compound	symmetry	system	method	result
LiZnSbO$_{4}$	No. 74	-	r2SCAN meta-GGA	maximum eigenvalue of the hole effective-mass tensor 43.29 m_0; energy separation to the next band at the valence band maximum 0.18 eV; minimum CB to CB+1 separation ΔE$_{min}$ around the CBM 2.32 eV; minimum energy spacing between the highest and second-highest valence bands near the band edge 0.04 eV
B2 RuSi	-	-	r2SCAN meta-GGA	atomic volume 12.4 Å3/atom
InAlSiO$_{4}$	No. 33	-	r2SCAN meta-GGA	formation energy from the elements -2.67 eV atom⁻¹
Zr$_{2}$N$_{2}$ICl	No. 12	-	r2SCAN+rVV10	maximum eigenvalue of the hole effective-mass tensor 46.99 m_0; energy separation to the next band at the valence band maximum 0.11 eV; minimum CB to CB+1 separation ΔE$_{min}$ around the CBM 1.04 eV; minimum energy spacing between the highest and second-highest valence bands near the band edge 0.08 eV; mean valence-band hole mass parallel to the layers 0.75 m_0
Ag$_{3}$In$_{3}$Te$_{4}$I$_{4}$	No. 81	-	HSE06 hybrid DFT	calculated minimum direct band gap 1.71 eV
Mg$_{2}$WMo$_{2}$O$_{8}$	No. 36	-	r2SCAN meta-GGA	atomic volume 11.0 Å3/atom
M-type YTaO$_{4}$	-	-	r2SCAN+rVV10	static relative permittivity 18.2
BiBr$_{2}$F	No. 63	-	derived from perturbation theory for the dielectric response (r2SCAN)	in-plane birefringence 0.989
SrAg4As2	R-3m	compare: mixture	RPBE	RPBE equilibrium volume 22.38 Å3/atom; RPBE enthalpy of formation ΔH$_{f}$ at 0 K -0.293 eV atom⁻¹
CaOs$_{2}$P$_{2}$	No. 139	-	r2SCAN meta-GGA	highest zone-centre vibrational wavenumber excluding the longitudinal-optical (LO) shift 409 1/cm; lowest optical phonon frequency 111 1/cm; root-mean-square vibrational frequency 251 1/cm
Cu$_{3}$Se$_{2}$S	No. 63	-	r2SCAN+rVV10	net spin moment 0.00 μ_B/atom
Rb$_{6}$OTe$_{2}$	No. 162	-	HSE06 hybrid DFT	calculated band gap 1.85 eV
CaPd$_{3}$H$_{2}$	No. 123	-	r2SCAN meta-GGA	formation energy from the elements -0.45 eV atom⁻¹
TlGaSe$_{2}$	No. 140	-	r2SCAN+rVV10	formation energy from the elements -0.68 eV atom⁻¹
K$_{2}$TeI$_{4}$	No. 123	-	r2SCAN+rVV10	lowest zone-center optical phonon frequency 27 1/cm; frequency of the highest optical mode at the Γ point (LO–TO splitting included) 166 1/cm
Ca$_{4}$Pd$_{3}$H$_{9}$	No. 71	-	r2SCAN+rVV10	atomic volume 11.5 Å3/atom